Calculated properties

[DFT (PBEsol)] SrCa(110) in P4/mmm, #123, 11.5 Å film: surface energy = 0.64 J/m2
[DFT (PBEsol)] Al₂CTe in R3m, #160, Hᵢ[0] center, 64-atom cell, from the pure elements: formation energy = -0.26 eV
[PBE0] Ga₄AlSb₅ in R3m, #160: computed band gap = 1.48 eV [measured: Al0.2Ga0.8Sb (alloy, F-43m): band gap = 0.94 eV (300 K, cast ingot, p-type 8.6e17 to 2.8e18 cm-3, optical)]
[r2SCAN meta-GGA] Ge₂Sn(11-20) in P-3m1, #164, 8.4 Å film, hydrogen-capped: ionization potential = 4.64 eV